1. reaction CN* → C* + N* on Ir(211) precovered with 3.7 CHC per nm², slab cell with a surface area of 1.09 nm²: harmonic transition-state theory on optB88-vdW//rev-vdW-DF2 (remark: the same calculation in rev-vdW-DF2 missed its lab check on clean surfaces' barriers; the barrier may be far too high, as the path may not begin at the reactant's lowest pose; the layer rearranges into a higher form than its reference, and a lower one may exist; the search may have missed a lower arrangement of the layer) log10(k_1/s⁻¹), forward step, T = 200 °C -10.0, log10(k_1/s⁻¹), forward step, T = 300 °C -6.2, log10(k_1/s⁻¹), forward step, T = 400 °C -3.5, log10 of the reverse rate constant in s⁻¹ at 300 °C, per site at unit coverages 0.8
2. the reaction Ru(cymene)(tmm)* → Ru(cyclo[C(C(CH3)2)CHCHC(CH3)CHCH])(tmm)* + H* on Ru(0001) precovered with 5.0 O per nm², 1.59 nm² cell, cymene: p-cymene, tmm: trimethylenemethane: harmonic transition-state theory on rev-vdW-DF2 (remark: this method missed its lab check on clean surfaces' barriers; may be too fast, as any rise to the separated fragments isn't counted) log10(k_1/s⁻¹), forward step, T = 200 °C 8.8, log10(k_1/s⁻¹), forward step, T = 300 °C 9.6, log10(k_1/s⁻¹), forward step, T = 400 °C 10.1
3. SiHBr2* → SiBr2* + H* on Si-terminated HfSi(210) (b < c < a): harmonic transition-state theory on rev-vdW-DF2 (remark: this method missed its lab check on barriers) log10(k_1/s⁻¹), forward step, T = 200 °C 5.0, log10(k_1/s⁻¹), forward step, T = 300 °C 6.5, log10(k_1/s⁻¹), forward step, T = 400 °C 7.5, log10 of the reverse rate constant in s⁻¹ at 300 °C, per site at unit coverages 7.1
4. reaction Rh(CH2CHCHCH2)(Cp)* → Rh(CH2CHCHCH2)* + (Cp)* on Rh(111) precovered with 10.2 O per nm², slab cell with a surface area of 1.57 nm²: harmonic transition-state theory on RPBE//rev-vdW-DF2 (remark: an adsorbate's ring lies on the surface, and has nearly left its metal; the saddle has no imaginary mode on a rigid slab; may be too fast, as any rise to the separated fragments isn't counted; the reactant is unbound in this method, so this means little) log10(k_1/s⁻¹), forward step, T = 200 °C 13.0, log10(k_1/s⁻¹), forward step, T = 300 °C 13.1, log10(k_1/s⁻¹), forward step, T = 400 °C 13.1